Simulation summary

Crystal; Case; Functional; Remark; Result
excess Pd atom in non-crystalline Cu₅₀Zr₅₀; starting positions at the largest voids, after relaxation, mean over sites; PBEsol on r²SCAN geometries; "the same calculation in r2SCAN missed its lab check; a learned potential made the glass; other atoms move most in some hops; single hops understate the barrier to diffusion"; single-hop diffusion barrier, easiest hop 0.67 eV
excess K atom in non-crystalline Ni₆₀Nb₄₀; starting positions at the largest voids, after relaxation, mean over sites; PBEsol on r²SCAN geometries; "the same calculation in r2SCAN missed its lab check; a learned potential made the glass; single hops understate the barrier to diffusion"; single-hop diffusion barrier, easiest hop 1.62 eV
excess Au atom in non-crystalline Ta₄N₅; starting positions at the largest voids, after relaxation, mean over sites; PBEsol on r²SCAN geometries; "the same calculation in r2SCAN missed its lab check; a learned potential made the glass; single hops understate the barrier to diffusion"; single-hop diffusion barrier, easiest hop 2.14 eV
an extra In atom in amorphous Zr41Si11N48; relaxed from the largest voids, mean over sites; PBEsol on r²SCAN geometries; "the same calculation in r2SCAN missed its lab check; a learned potential made the glass; the glass settled further at some sites; other atoms move most in some hops; single hops understate the barrier to diffusion"; "single-hop diffusion barrier, easiest hop 0.80 eV; solution energy at the transition state of the lowest-barrier hop (bulk In reference) 1.99 eV"
excess La atom in non-crystalline W₂C; starting positions at the largest voids, after relaxation, mean over sites; r2SCAN meta-GGA; "this method missed its lab check; a learned potential made the glass; other atoms move most in some hops; some hops don't start from their lowest state; single hops understate the barrier to diffusion"; "single-hop diffusion barrier, easiest hop 3.44 eV; solution energy at the transition state of the lowest-barrier hop (bulk La reference) 5.82 eV"